First-principles data

* Si in P63/mmc, N on Si's site at the I3 (T2) stacking fault on (0001), charge +1: r2SCAN (VASP) Bader charge of N (on the site nearest the fault plane) -2.1 e, shortest N-Si distance (on the site nearest the fault plane) 2.015 Å, displacement of N off its site (on the site nearest the fault plane) 0.02 Å, shortest N-Si distance (far from the fault) 2.012 Å, displacement of N off its site (far from the fault) 0.02 Å
* beta-gallium(III) oxide, niobium substitutional on gallium, q = +2 defect at the Ga(oct) position: PBEsol (partly with r2SCAN force constants) + T-matrix (remark: not checked against measurements; the defect's scattering is probably a little low; a charged defect's resonance can depend on the cell's size) lowest resonant phonon-scattering frequency (sharp or broad, from the scattering phase shifts) 2.5 THz
* gallium arsenide, titanium in an interstitial position, charge +2, spin 1, about C3v symmetry, nucleus: Ga with 4 As at 2.38 to 2.56 Å and 1 Ti at 2.66 Å, 2.66 Å from the atom with the most spin, mean of 3 alike: PBEsol on HSE06 geometries (remark: the isotropic part lacks core polarization) isotropic ⁶⁹Ga hyperfine coupling a 7.59 MHz, axial ⁶⁹Ga hyperfine coupling b (A∥ = a + 2b) 3.97 MHz
* intergranular nickel diffusion along the Σ3(112)[1-10] symmetrical tilt boundary in fcc aluminum: RPBE (remark: the same calculation in r2SCAN missed its lab check; may depend on the cell's width) activation energy including any defect formation (along [11-1]) 1.29 eV, activation energy in the easiest direction minus the bulk's -0.74 eV, activation energy in the easiest direction minus the bulk's, plus the segregation energy -1.27 eV
* clean Cu(100), Si atom (in H8NSi3; bonded to 2 H and N, and to 4 Cu of the surface) of reacted trisilylamine (split into H8NSi3 (on Cu) and H (on Cu)), adsorption density 0.99 nm⁻²: r2SCAN ΔSCF on r2SCAN+rVV10 geometries (remark: its lab check passed, but had no case like this; other products may be lower) core-level Si 2p3/2 binding energy (from the Fermi level, calibrated to one measured line) 100.40 eV
* amorphous In2O3, In atom (bonded to 5 O; to 6 O without the defect; 2.83 Å from the defect) at interstitial H (charge +1; as a hydroxyl; nearest metals In at 2.5 Å, In at 2.6 Å, In at 2.7 Å, In at 2.8 Å and In at 3.0 Å): r2SCAN (remark: not checked against measurements; a learned potential made the glass; without the cell's charged background, about 0.2 eV higher per unit of positive charge; with the core hole its sign may differ) initial-state In 1s binding-energy shift (relative to its element's mean in the defect-free film) 0.19 eV, initial-state In 1s binding-energy shift (relative to the same atom without the defect) 0.06 eV
* SiO2 (amorphous, surface OH: 4.1 nm⁻²), band of the torsion of OH bonded to Si (mixed with the motion of the slab's own bonds; skeletal bend at Si bonded to four O; one mode per cell) at the reacting site after the step O-H* + SiMe3(NEt2) → O-SiMe2(NEt2)* + CH4, lateral cell size 1.5 nm²: r2SCAN+rVV10 (remark: not checked against measurements; one small patch, and a learned potential made the glass; the product may have lower forms; less sure, as it couples to atoms that were held) infrared intensity (per cell, field normal to the surface) 0.0 km/mol
* amorphous In-Ga-Zn oxide (In:Ga:Zn = 2:1:1), metal with a share of the trapped electrons at an O vacancy (charge 0): HSE06 ΔSCF on r2SCAN geometries (remark: not checked against measurements; a learned potential made the glass; some sites may ionize in a larger cell; some sites include a lasting rearrangement of the glass) core-level In 3d binding-energy shift (relative to its element's mean in the defect-free film, mean over the 10 sites where it's bonded to 5 O) -0.47 eV
* Ti2N in P42/mnm, Y on Ti's site, rich limits set by the pure elements or spontaneous vacancies, ignoring other compounds: r2SCAN (remark: not checked against measurements) solution energy (Ti-rich, Y from bulk Y) 2.02 eV, solution energy (N-rich, Y from bulk Y) -0.19 eV
* a-Si3N4 with 4.3 NH2/nm² and 4.3 NH/nm², etch step (*N)2SiF2 + HF(g) + H2O(g) → (*N)SiF3 + *NH + H2O(g) (HF breaking the Si-N back bond, with H2O as the proton's relay; once the site has reacted with 1 HF), attack on the 1.71 Å bond of the Si with pre-reaction bonds to F (1.59, 1.60 Å) and N (1.71, 1.73 Å), in a cell of 1.16 nm²: r2SCAN+rVV10 (remark: one patch of a glass that a learned potential made; one site of one small amorphous model; the surface is metastable, as it has a lower form) highest occupied level of the slab (before the step, relative to vacuum) -5.00 eV, lowest unoccupied level of the slab (before the step, relative to vacuum) -1.09 eV
* an O vacancy near the interface of SiO2 on Si3N4 (model 2), 1.3 Å into the amorphous SiO2 from interface 1, at a site bonded to 2 Si, Fermi level at the VBM of amorphous Si3N4, against O2 molecules: HSE06 (remark: one site in one model; includes a wider rearrangement of the stack; not checked against measurements) formation energy (charge -1) 9.17 eV, formation energy (charge -2) 12.95 eV
* non-crystalline In–Ga–Zn oxide with [In]:[Ga]:[Zn] = 3:2:1, In atom (bonded to 5 O; 3.52 Å from the defect) at interstitial H (charge +1; as a hydroxyl; nearest metals In at 2.5 Å, In at 2.5 Å, In at 2.6 Å, In at 3.1 Å and Ga at 3.3 Å): LAK on r2SCAN geometries (remark: such values missed their lab check, which had only other elements; a learned potential made the glass) quadrupole coupling C_Q of ¹¹⁵In -285 MHz
* reaction Ru(CH2CHCHCH2)(PhEt)* → Ru(cyclo[C(CHCH3)CHCHCHCHCH])(CH2CHCHCH2)* + H* on Ru(0001) precovered with 3.8 NH per nm², 1.59 nm² cell, PhEt: ethylbenzene: harmonic transition-state theory on RPBE//rev-vdW-DF2 (remark: a bond is so stretched that an adsorbate may be little more than its pieces; may be too fast, as any rise to the separated fragments isn't counted; the reactant is unbound in this method, so this means little) log10 of the forward rate constant in s⁻¹ (200 °C) 4.9, log10 of the forward rate constant in s⁻¹ (300 °C) 6.2, log10 of the forward rate constant in s⁻¹ (400 °C) 7.1
* amorphous Ga-Zn oxide (Ga:Zn = 5:1), O atom (bonded to 3 Ga at 1.89 to 1.94 Å), defect-free, quenched sample 7: HSE06 on r2SCAN geometries (remark: such values missed their lab check; a learned potential made the glass) quadrupole coupling C_Q of ¹⁷O 7.09 MHz
* the aqueous oxidation of the Si-H bond of SiH2(OH)-H by HO2⁻, 3 further explicit waters, etchant at 1 mol/L, multistep oxidation: DLPNO-CCSD(T)/CBS//B3LYP-D4 plus ωB97M-V/SMD solvation (remark: this method missed its lab check) Gibbs energy barrier at 25 °C (largest rise from the reactants or any minimum reached first) 51.3 kJ/mol, log10 of the Eyring rate per bond in s⁻¹ (25 °C, 1 mol/L of etchant) 3.8
* gaseous ZnMe(vinyl), name: methyl(vinyl)zinc: binary-encounter-Bethe (BEB) theory on G0W0 levels//ωB97X-D3(BJ) (remark: not checked against measurements) electron energy at the peak of the ionization cross section 78 eV
* fluorinated (-111) surface of monoclinic HfO2 with 18.3 F atoms per nm², reaction Hf(CO)* + 4 F* → Hf vacancy + HfF4(CO)(g) at a top Hf atom (originally bonded to 6 F; already out on the surface, 6.3 Å from its lattice site), 1.31 nm² cell of a rebuilt version of the surface: r2SCAN+rVV10 (remark: not checked against measurements; a state may be metastable; the surface has many rebuilt forms, and lower ones may exist; the surface is metastable, as it has a lower form) desorption energy of the etch product 2.87 eV
* cubic purple plague in Fm-3m, potassium substitutional on gold: optB86b-vdW on r2SCAN geometries (remark: not checked against measurements) solution energy (against bulk K and bulk Au) 5.17 eV
* TiB2 in P6/mmm, Ga migration by the vacancy mechanism, on Ti's site, paired with a vacancy of Ti, rich limits set by the pure elements or spontaneous vacancies, ignoring other compounds: r2SCAN (remark: this method missed its lab check; may not be converged with the cell's size; an upper bound; diffusion in real samples may be far faster) activation energy of diffusion with equilibrium vacancies (Ti-rich) 10.16 eV, activation energy of diffusion with equilibrium vacancies (B-rich) 6.80 eV
* gas-phase dissociative ionization e⁻ + YH(OiPr)2 → Y(OiPr)2⁺ + H + 2 e⁻: B2GP-PLYP-D3(BJ)//ωB97X-D3(BJ) (remark: not checked against measurements) thermochemical threshold energy at 0 K 8.13 eV
* gallium nitride, lithium-arsenic pair (Li_Ga–As_N), charge -1, spin 1/2, about C3v symmetry, nucleus: Li with 3 N at 1.96 Å, 1 As at 2.39 Å and 3 Ga at 2.64 Å, part of the defect, 2.39 Å from the atom with the most spin: r2SCAN on HSE06 geometries isotropic ⁷Li hyperfine coupling a -3.72 MHz, axial ⁷Li hyperfine coupling b (A∥ = a + 2b) 1.83 MHz, quadrupole coupling eQVzz/h of ⁷Li -0.38 MHz, net spin on the atom (in its Voronoi cell) 0.038 electrons
* N/H anion-codoped Pca21 HfO2, N on 1.56% and H on 1.56% of the anion sublattice, Hf32O62NH cell relaxed to zero stress, P reversal in 32 f.u., lowest-energy path obtained with no constraints imposed: PBEsol (remark: not checked against measurements) switching barrier 54.2 meV per formula unit
* the aqueous cleavage of the Si-O bond of SiF3-OSi(OH)3 (a cluster model of SiO2) by F⁻, 4 further explicit waters, etchant at 1 mol/L, associative path: r2SCAN-D4/SMD//B3LYP-D4 (remark: this method missed its lab check) Gibbs energy barrier at 25 °C (largest rise from the reactants or any minimum reached first) 35.5 kJ/mol, log10 of the Eyring rate per bond in s⁻¹ (25 °C, 1 mol/L of etchant) 6.6
* pristine (001) facet of m-HfO2, C atom (in C4H10AlO; bonded to 3 H and C; one of 2 alike) of reacted AlMe2(OiPr) (split into C4H10AlO (on Hf and O) and CH3 (on Hf)), adsorption density 0.95 nm⁻²: r2SCAN ΔSCF on r2SCAN+rVV10 geometries (remark: not checked against measurements; the surface is metastable, as it has a lower form; other products may be lower) core-level C 1s binding-energy shift (relative to C bonded to 3 H and C in gaseous AlMe2(OiPr)) -0.01 eV, initial-state part of the C 1s shift (relative to C bonded to 3 H and C in gaseous AlMe2(OiPr)) 1.00 eV, final-state (screening) part of the C 1s shift (relative to C bonded to 3 H and C in gaseous AlMe2(OiPr)) -1.01 eV
* gaseous HNEtMe, name: ethylmethylamine: G0W0@ωB97X-D3(BJ)//ωB97X-D3(BJ) (remark: not checked against measurements) binding energy of occupied level 10 (counted from the highest, with levels of like energy grouped) 20.2 eV, binding energy of occupied level 11 (counted from the highest, with levels of like energy grouped) 21.7 eV, binding energy of occupied level 12 (counted from the highest, with levels of like energy grouped) 24.1 eV, binding energy of occupied level 13 (counted from the highest, with levels of like energy grouped) 28.2 eV
* wurtzite ZnO(10-10) with a hydroxylated surface: terminal OH 3.0 nm⁻², bridging OH 3.0 nm⁻², H2O 3.0 nm⁻², reaction O-H* + AlMe3 → O-AlMe2* + CH4 (first ligand exchange), 1.34 nm² slab cell: r2SCAN+rVV10 (remark: not checked against measurements) adsorption energy before reaction (negative if bound) -1.61 eV, reaction energy (from the separated reactants to the separated products) -3.12 eV, reaction energy (from the separated reactants to the adsorbed products, before desorption) -3.36 eV, desorption energy of the gaseous product 0.24 eV
* Li-doped polar orthorhombic HfO2 (Pca2₁) with Li on 6.25% of cation sites and charge-compensating vacancies on 4.69% of O sites, zero stress, single Hf30Li2O61 SQS, homogeneous polarization switching via Pbcm, O ions crossing the cation planes: r2SCAN (remark: the same calculation in r2SCAN+rVV10 missed its lab check; real films switch at far lower fields) intrinsic coercive field from the path's steepest slope (forward) 24.0 MV/cm, intrinsic coercive field from the path's steepest slope (backward) 18.2 MV/cm
* a bilayer of GaSe-type In2SSe (Se-In-In-S from the bottom) on GaSe-type In2SSe (S-In-In-Se from the bottom) in AbbA BccB stacking, sites lettered from the bottom, anions in capitals: optB86b-vdW (remark: not checked against measurements) valence band maximum relative to the vacuum above -6.146 eV, conduction band minimum relative to the vacuum above -5.013 eV
* zinc-blende silicon carbide, oxygen-carbon pair (O_C–C_Si), 3C polytype, charge +1, spin 1/2, about C3v symmetry, nucleus: C with 4 Si at 1.88 to 1.89 Å, 4.4 Å from the atom with the most spin, mean of 3 alike: r2SCAN on HSE06 geometries net spin on the atom (in its Voronoi cell) 0.013 electrons
* amorphous In-Ga oxide (In:Ga = 3:1), In atom (bonded to 6 O; 3.74 Å from the defect) at interstitial H (charge +1; as a hydroxyl; nearest metals Ga at 2.4 Å, In at 2.6 Å, In at 2.7 Å, In at 3.4 Å and In at 3.6 Å): r2SCAN (remark: such values missed their lab check, which had only other elements; a learned potential made the glass) quadrupole coupling C_Q of ¹¹⁵In -221 MHz, field-gradient asymmetry η 0.29
* pristine (-111) facet of m-ZrO2, C atom (in C4H9S; bonded to 2 H and 2 C; 2.5 Å above the adsorbate-free surface's top heavy atom) of reacted BuSH (split into C4H9S (on Zr) and H (on O)), adsorption density 0.75 nm⁻²: r2SCAN on r2SCAN+rVV10 geometries (remark: other products may be lower) Bader charge of C (ground state) 0.07 e, Bader charge of C (with the core hole, counting its charge) -1.03 e, adsorbate's gain of Bader electrons with the core hole (which overstates the charge transfer) 0.17
* LaF3(0001) surface, reaction La* + 3 F* + 3 CH3SH(g) → La vacancy + La(SCH3)3(g) + 3 HF(g) at a top La atom (originally bonded to 9 F), lateral cell area of 1.33 nm²: ωB97M-V//r2SCAN+rVV10 (remark: r2SCAN+rVV10 missed its lab check on which materials etch) overall reaction energy per atom removed 9.30 eV